DFT results

sinoite (disilicon dinitride oxide), lanthanum on the silicon site (La(Si)) / r2SCAN with HSE06 band edges (remark: a further charge may be stable; this method missed its lab check) / highest thermodynamically stable charge state 0.00 e / q_min (lowest stable charge state) -3 e